Q: What does PBEsol ΔSCF on r2SCAN+rVV10 geometries give for a surface Ni atom (bonded to 6 Si; 1.4 Å below the surface's top heavy atom; one of 4 alike) of bare Pnma-NiSi(010) (shortest cell edge along b) (remark: its lab check passed, but had no case like this; the thin slab distorts; the surface is metastable, as it has a lower form; its calibration, in a metal, may not carry over)?
A: The Ni 2p3/2 core-level binding energy (CLBE, Fermi-level reference, aligned to one measured peak) is 853.43 eV.

Q: What does RPBE ΔSCF on r2SCAN+rVV10 geometries give for a surface Ni atom (bonded to H, 6 Al and 4 Ni, and to Si of the adsorbate; level with the adsorbate-free surface's top heavy atom; one of 2 alike) beside intact adsorbed SiH3(NEt2) on bare NiAl(110) (coverage 1.08 per nm²) (remark: its lab check passed, but had no case like this)?
A: The Ni 2p3/2 core-level binding energy (CLBE, Fermi-level reference, aligned to one measured peak) is 853.37 eV and the Ni 2p3/2 binding energy shift relative to the substrate peak is 0.50 eV.